formula & symmetry & case & method & mean atomic volume [Å³/atom] \\
\hline
In$_2$GaAsSb$_2$ & P3m1, No. 156 & -1.5% isotropic strain within the (0001) plane & r²SCAN & 30.2 \\
magnesium silver boride Mg$_2$Ag$_6$B & Fm-3m, No. 225 & - & rSCAN & 16.7 \\